Calculations on one H2 molecule on free-standing monolayer 1H-MoS2 with two S vacancies, one in each face and as close as they can be with rev-vdW-DF2 on r2SCAN+rVV10 geometries (remark: r2SCAN+rVV10 missed its lab check on the few such cases measured; one such state, which may not be the lowest) yield an energy relative to the free gas (dissociated and chemisorbed) of -0.61 eV. With rev-vdW-DF2 on r2SCAN+rVV10 geometries, we obtain for an individual HF molecule on an unsupported, one-atom-thick h-BN membrane perforated by removing one six-atom ring, with each of the 6 rim atoms bonded to one hydrogen atom (remark: r2SCAN+rVV10 missed its lab check on the few such cases measured; partly strain, at r2SCAN+rVV10's lattice constant) an energy at the translocation transition state relative to the isolated gas species and membrane of 0.48 eV and an energy difference between the permeation transition state and the physisorbed state of 0.75 eV. With RPBE-D3(0) on r2SCAN+rVV10 geometries, we obtain for one H2O molecule on free-standing graphene with a six-atom hole (one ring) whose 6 rim atoms are replaced by N (remark: r2SCAN+rVV10 missed its lab check on the few such cases measured; partly strain, at r2SCAN+rVV10's lattice constant) an energy at the translocation transition state relative to the isolated gas species and membrane of 0.033 eV and an energy difference between the permeation transition state and the physisorbed state of 0.56 eV.